β-Si3N4, phosphorus atom occupying a silicon lattice site, charge +1 by r2SCAN (remark: such values missed their lab check) => initial-state N 1s BE shift vs. the perfect crystal (avg. of 4 atoms, 1.7 Å from defect center) 1.50 eV, initial-state N 1s core-level binding energy shift relative to the pristine crystal for an atom 3.1 Å from the defect center 0.47 eV, initial-state N 1s core-level binding energy shift relative to the pristine crystal for an atom 3.3 Å from the defect center 0.52 eV, initial-state N 1s core-level binding energy shift relative to the pristine crystal for an atom 3.4 Å from the defect center 0.49 eV